Computed values

| compound | functional | remark | result |
|---|---|---|---|
| SrSn<sub>0.25</sub>Zr<sub>0.75</sub>O<sub>3</sub>/BaSnO<sub>3</sub> heterostructure on a (001) BaSnO<sub>3</sub> substrate | a dielectric-dependent hybrid+SOC | - | hole barrier from the first layer into the second -0.032 eV; calculated first layer's gap 6.146 eV; calculated second layer's gap 3.031 eV |
| Ca<sub>3</sub>VN<sub>3</sub>(100) [Cmcm]/Ho<sub>2</sub>O<sub>3</sub>(100) [Ia-3] stack | r2SCAN+rVV10 with HSE06 band edges | 4f levels left out | valence offset (film less substrate) 2.91 eV; conduction offset (film less substrate) -0.72 eV |
| I-42d CuAlTe2(001) on F-43m CdS(100), fit 2 | r2SCAN+rVV10 | - | work of separation 2.00 J/m²; shortest distance across 2.28 Å; interface dipole -0.32 eV |
| MoO<sub>2</sub>(101) [P4<sub>2</sub>/mnm] deposited on ScPtSb(110) [F-43m] | r2SCAN+rVV10 | this method failed a lab check: work of separation | work of separation 1.79 J/m² |
| LaH<sub>2</sub>(110) [Fm-3m] on a Lu<sub>2</sub>Sn<sub>2</sub>O<sub>7</sub>(110) [Fd-3m] substrate | r2SCAN+rVV10 with HSE06 band edges | this method failed a lab check: a barrier's change between two metals on one substrate | electron barrier 0.70 eV; hole barrier 3.75 eV |
| P63/mmc MnAs(10-10) on I-42m Cu2CdGeSe4(001) | r2SCAN+rVV10 | this method failed a lab check: work of separation | work of separation 0.59 J/m² |
| NiGa contact on Si(001) | r²SCAN | - | interface energy 0.52 J/m² |
| GaN channel with an a-ScO<sub>1.29</sub>N<sub>0.14</sub> dielectric | r2SCAN with hybrid band edges | a learned potential made the glass | hole barrier 0.244 eV |